Simulation summary

| Formula | Space group | Functional | Result |
|---|---|---|---|
| K2PbPuS4 | P2/m | r²SCAN+rVV10 | main component Vzz of the EFG tensor at Pb 2.72 ×10²¹ V/m²; ηQ(Pb) 0.29 |
| Ti2WZn | #123 | DFT (r2SCAN) | main component Vzz of the EFG tensor at Zn -2.97 ×10²¹ V/m²; ηQ(Zn) 0.00; size of the Zn NMR quadrupolar coupling CQ 8.75 MHz; maximum zinc nuclear quadrupole resonance (NQR) frequency 2.63 MHz |
| monoclinic ErO(OH) | - | DFT (r2SCAN) | main component Vzz of the EFG tensor at H 4.50 ×10²¹ V/m²; ηQ(H) 0.00; size of the H NMR quadrupolar coupling CQ 0.311 MHz; maximum hydrogen nuclear quadrupole resonance (NQR) frequency 0.233 MHz |
| Tb3Cu4Sn4 | #71 | DFT (r2SCAN) | main component Vzz of the EFG tensor at Cu -1.82 ×10²¹ V/m²; ηQ(Cu) 0.71; size of the Cu NMR quadrupolar coupling CQ 9.66 MHz; maximum copper nuclear quadrupole resonance (NQR) frequency 5.22 MHz |
| BaSrPdZn | #160 | r²SCAN+rVV10 | main component Vzz of the EFG tensor at Zn 7.42 ×10²¹ V/m²; ηQ(Zn) 0.00; size of the Zn NMR quadrupolar coupling CQ 21.9 MHz; maximum zinc nuclear quadrupole resonance (NQR) frequency 6.56 MHz |
| LaMg3Ag2 | #191 | DFT (r2SCAN) | main component Vzz of the EFG tensor at La 1.50 ×10²¹ V/m²; ηQ(La) 0.00; size of the La NMR quadrupolar coupling CQ 7.49 MHz; maximum lanthanum nuclear quadrupole resonance (NQR) frequency 1.60 MHz; main component Vzz of the EFG tensor at Mg 0.74 ×10²¹ V/m²; ηQ(Mg) 0.49 |
| WMo2Fe | #65 | DFT (r2SCAN) | main component Vzz of the EFG tensor at W 2.21 ×10²¹ V/m²; ηQ(W) 0.27; main component Vzz of the EFG tensor at Mo 1.14 ×10²¹ V/m²; ηQ(Mo) 0.91; size of the Mo NMR quadrupolar coupling CQ 0.609 MHz; maximum molybdenum nuclear quadrupole resonance (NQR) frequency 0.163 MHz |
| KCuZrTeS2 | #63 | r²SCAN+rVV10 | main component Vzz of the EFG tensor at K -0.83 ×10²¹ V/m²; ηQ(K) 0.26; size of the K NMR quadrupolar coupling CQ 1.21 MHz; maximum potassium nuclear quadrupole resonance (NQR) frequency 0.612 MHz; main component Vzz of the EFG tensor at Cu 1.70 ×10²¹ V/m²; ηQ(Cu) 0.00 |